| Formula | Symmetry | Functional | Remark | Result |
|---|---|---|---|---|
| BaCo₄N₂ | C2/m, #12 | DFT-r2SCAN | the magnetic order is undecided | site magnetic moment (max.) 2.01 μ_B; magnetization 0.90 T; absolute value of the spin polarization at EF 42 %; E(lowest non-FM order) − E(FM) 0.0 meV per magnetic atom |
| BaMn3S4 | Pbcm | DFT-r2SCAN | - | site magnetic moment (max.) 4.02 μ_B; magnetization 0.00 T; E(lowest non-FM order) − E(FM) -336 meV per magnetic atom |
| SrTaSO₇ | P1̄, #2 | DFT-r2SCAN | the magnetic order is undecided | site magnetic moment (max.) 0.56 μ_B; magnetization 0.04 T; E(lowest non-FM order) − E(FM) 0.0 meV per magnetic atom |
| Mg2NiTi5N8 | R-3m | DFT-r2SCAN | - | site magnetic moment (max.) 1.47 μ_B; magnetization 0.00 T; absolute value of the spin polarization at EF 0.00 %; E(lowest non-FM order) − E(FM) -29 meV per magnetic atom |
| NiCu₃ | R3̄m, #166 | DFT-r2SCAN | the magnetic order is undecided | site magnetic moment (max.) 0.71 μ_B; magnetization 0.00 T; absolute value of the spin polarization at EF 0.00 %; E(lowest non-FM order) − E(FM) -1 meV per magnetic atom |
| ZrTcO4 | P-421m | DFT-r2SCAN | - | site magnetic moment (max.) 1.63 μ_B; magnetization 0.00 T; E(lowest non-FM order) − E(FM) -113 meV per magnetic atom |
| LaBiRuO₅ | P2₁/c, #14 | r2SCAN+rVV10 | the magnetic order is undecided | site magnetic moment (max.) 1.04 μ_B; magnetization 0.23 T; absolute value of the spin polarization at EF 100 %; E(lowest non-FM order) − E(FM) 3 meV per magnetic atom |
| SrCrO₂ | P4/mmm, #123 | r2SCAN+U | - | site magnetic moment (max.) 2.82 μ_B; magnetization 0.00 T; E(lowest non-FM order) − E(FM) -265 meV per magnetic atom |
| Rb8Cu3Pd9S16 | P2/m | r2SCAN+rVV10 | the magnetic order is undecided | site magnetic moment (max.) 0.38 μ_B; magnetization 0.01 T; E(lowest non-FM order) − E(FM) -9 meV per magnetic atom |
| Mg₂MnAl₃ | Cmcm, #63 | DFT-r2SCAN | - | site magnetic moment (max.) 3.10 μ_B; magnetization 0.00 T; absolute value of the spin polarization at EF 0.00 %; E(lowest non-FM order) − E(FM) -82 meV per magnetic atom |
| VPd₅Se | P4/mmm, #123 | DFT-PBEsol | - | site magnetic moment (max.) 1.40 μ_B; magnetization 0.18 T; absolute value of the spin polarization at EF 48 %; E(lowest non-FM order) − E(FM) 6 meV per magnetic atom |
| Y₂Cu₂O₅ | P2₁/m, #11 | r2SCAN+U | - | site magnetic moment (max.) 0.62 μ_B; magnetization 0.00 T; E(lowest non-FM order) − E(FM) -35.2 meV per magnetic atom |